Within r2SCAN-L, GaHfMgRh (F4̄3m, #216) is found to have an average volume per atom of 16.8 Å^3/atom. NiBi2 (C2/m) was studied in PET-OMAD-S (machine-learned potential), where its average volume per atom equals 23.1 Å^3/atom.